First-principles data

Zn3MgSi2O8 (space group No. 44), neutral O monovacancy (VO) (next to 1 Si and 3 Zn), 28-atom cell, from the pure elements
functional: DFT (PBEsol)
defect formation energy: 4.47 eV

Mo4S7Te (space group No. 8), neutral Mo monovacancy (VMo) (site 4 of 4), 24-atom cell, from the pure elements
functional: r2SCAN+rVV10
remark: doubtful: it includes the strain energy of another functional's geometry
defect formation energy: 5.00 eV

TiZrN2 (space group No. 141), neutral antisite Zr on the Ti sublattice (ZrTi), 32-atom cell, from the pure elements
functional: DFT (r2SCAN)
defect formation energy: -0.05 eV

CaMg6ZnO8 (space group P4/mmm), neutral Mg vacancy (site 3 of 3), 32-atom cell, from the pure elements
functional: optB88-vdW
remark: doubtful: it includes the strain energy of another functional's geometry
defect formation energy: 8.10 eV

Zr3CN2 (space group No. 187), neutral C self-interstitial (C_i), 36-atom cell, from the pure elements
functional: r2SCAN+SOC
remark: doubtful: it includes the strain energy of another functional's geometry
defect formation energy: 3.47 eV

Fe4AlSi3 (space group P4/mmm), neutral Al vacancy, 32-atom cell, from the pure elements
functional: MS1
remark: doubtful: it includes the strain energy of another functional's geometry
defect formation energy: 3.43 eV

Ga4InCuO8 (space group No. 216), neutral antisite In on the Ga sublattice (InGa), 28-atom cell, from the pure elements
functional: OFR2
remark: doubtful: it includes the strain energy of another functional's geometry
defect formation energy: 1.07 eV

Al4TaTi (space group No. 63), neutral N interstitial defect (N_i), 36-atom cell, from the pure elements
functional: r2SCAN+SOC
defect formation energy: -0.67 eV

K2CuPbN6O12 (space group Fmmm), neutral N vacancy, 44-atom cell, from the pure elements
functional: SevenNet-l3i5 (machine-learned potential)
defect formation energy: 1.27 eV

Mo2P3As (space group No. 8), neutral As monovacancy (VAs), 36-atom cell, from the pure elements
functional: DFT (r2SCAN)
defect formation energy: 2.82 eV

ZrIBr2 (space group No. 38), neutral antisite Zr on the I sublattice (ZrI), 32-atom cell, from the pure elements
functional: r2SCAN+rVV10
defect formation energy: 5.67 eV

CaO4Cl2, neutral Ca monovacancy (VCa) in a sheet, 28-atom cell, from the pure elements
functional: DFT (r2SCAN)
defect formation energy: 8.92 eV

Sn3SrBa4O12 (space group No. 229), neutral Ba monovacancy (VBa), 40-atom cell, from the pure elements
functional: MACE-MPA-0 (machine-learned potential)
defect formation energy: 8.08 eV

Ca2MgPAs (space group Cmc21), neutral P vacancy, 30-atom cell, from the pure elements
functional: MACE-MPA-0 (machine-learned potential)
defect formation energy: 3.16 eV

Al2Ru3Nb (space group No. 123), neutral Al monovacancy (VAl), 24-atom cell, from the pure elements
functional: vdW-DF2
remark: doubtful: it includes the strain energy of another functional's geometry
defect formation energy: 2.87 eV

Pt2Hf2S3Se5, neutral Se monovacancy (VSe) (site 2 of 3) in a sheet, 36-atom cell, from the pure elements
functional: DFT (LDA)
remark: doubtful: it includes the strain energy of another functional's geometry
defect formation energy: 1.27 eV

Sn2SSe3 (space group Pmn21), neutral Se-on-S antisite, 24-atom cell, from the pure elements
functional: DFT (r2SCAN)
remark: doubtful: it includes the strain energy of another functional's geometry
defect formation energy: 0.11 eV

Y4Se3S (space group No. 221), neutral antisite S on the Se sublattice (SSe), 32-atom cell, from the pure elements
functional: DFT (PBEsol)
defect formation energy: -0.62 eV

Sn3CuRh4La2 (space group No. 115), neutral Rh monovacancy (VRh) (site 1 of 3), 30-atom cell, from the pure elements
functional: r2SCAN+SOC
remark: doubtful: it includes the strain energy of another functional's geometry
defect formation energy: 1.33 eV

MoTa7 (space group No. 10), neutral antisite Mo on the Ta sublattice (MoTa) (site 2 of 4), 32-atom cell, Ta-rich
functional: r2SCAN+SOC
remark: doubtful: it includes the strain energy of another functional's geometry
defect formation energy: -0.03 eV

Ga2In3P4As (space group No. 8), neutral Cu interstitial defect (Cu_i), 30-atom cell, from the pure elements
functional: AM05
remark: doubtful: it includes the strain energy of another functional's geometry
defect formation energy: 1.43 eV

Pb2CdSSe2 (space group Imm2), neutral Se-on-S antisite, 30-atom cell, from the pure elements
functional: hybrid DFT (HSE06)
remark: doubtful: it includes the strain energy of another functional's geometry
defect formation energy: -0.08 eV

Ti2Hf4CN5 (space group No. 1), neutral antisite C on the N sublattice (CN) (site 3 of 5), 24-atom cell, from the pure elements
functional: MACE-MPA-0 (machine-learned potential)
defect formation energy: 1.44 eV

TaRhCu4 (space group F-43m), neutral Rh vacancy, 24-atom cell, from the pure elements
functional: DFT (r2SCAN)
defect formation energy: 3.54 eV